Computed values

CaN2 (calcium diazenide), film, in (100) orientation,, about 9 Å thick, with Ba for the outermost Ca / PBE / DOS within ~0.2 eV of E_F: 0.619 states/eV per atom
TaNbCN in P3m1, (11-20) slab, 4.5 Å film / r²SCAN / DOS within ~0.2 eV of E_F: 0.673 states/eV per atom
β-iron monoboride in Pnma, (010) slab, 8.8 Å film / PBEsol / DOS within ~0.2 eV of E_F: 0.891 states/eV per atom / spin polarization around the Fermi energy: -54.70 % / highest spin moment of any atom: 1.634 Bohr magnetons
TaGeSi in Fdd2, (010) slab, 10.9 Å film / PBE / DOS within ~0.2 eV of E_F: 0.613 states/eV per atom
PdSe (palladium(II) selenide) in P6_3/mmc / MS2 / DOS within ~0.2 eV of E_F: 0.475 states/eV per atom / ⟨v_F⟩: 4.532 10⁵ m/s
CrB-type BaPb in Cmcm, (001) surface, 7.2 Å film / PBEsol / DOS within ~0.2 eV of E_F: 0.968 states/eV per atom
Ni (nickel), (110) slab, 14.7 Å film / PBEsol / DOS within ~0.2 eV of E_F: 1.747 states/eV per atom / spin polarization around the Fermi energy: -80.93 % / highest spin moment of any atom: 0.753 Bohr magnetons
NbSe2 in P63/mmc, sheet, 3 layers / LDA (VWN) / DOS within ~0.2 eV of E_F: 0.868 states/eV per atom